First-principles data

crystal  space group  system  functional  remark  result
Y$_{2}$S$_{2}$Se  No. 71  (100) face, 12.0 Å thick layer  HSEsol  -  calculated min. direct gap 2.309 eV
Sc5Ir3  P63/mcm  neutral Sc vacancy (8-fold site), 32-atom cell, Ir-rich  DFT (r2SCAN)  -  formation energy 0.60 eV
SrMgAg  No. 129  -  DFT (PBEsol)  -  minimum optical phonon frequency ω$_{min}$ at the Γ point (imaginary modes negative) 69.70 cm⁻¹
La$_{2}$Mn$_{3}$RhP$_{4}$  No. 115  Cu replacing Mn (site 3 of 3), 1 out of 9  WC  doubtful: the cells may be in different spin or electronic states, so their differences needn't come from the stated change  electronic density of states near the Fermi level (within about 0.4 eV) 0.799 states/eV per atom; total spin magnetic moment of the cell 16.8 Bohr magnetons
In$_{3}$AlN$_{3}$As  No. 6  C replacing As, 1 out of 4  hybrid DFT (HSE06)  doubtful: the cells may differ in a second way, such as a distortion that only some of them made, so their differences needn't come from the stated change  electronic density of states near the Fermi level (within about 0.4 eV) 0.065 states/eV per atom
Al$_{6}$As$_{5}$Sb  No. 25  neutral Al on the Sb site, relative to the pure elements, supercell of 72 atoms  TM  doubtful: it includes the strain energy of another functional's geometry  formation energy 2.59 eV
YIr$_{3}$  No. 12  (100) face, 8.6 Å thick layer  optPBE-vdW  -  electronic density of states near the Fermi level (within about 0.2 eV) 0.978 states/eV per atom
CZTSe  No. 121  Rh replacing Cu, 1 out of 8  DFT (r2SCAN)  -  lattice constant a 5.713 Å; unit-cell edge length c 11.41 Å; average bond length at the dopant site (4 nearest neighbors) 2.433 Å; per-atom volume change ΔV/V$_{0}$ 0.714 %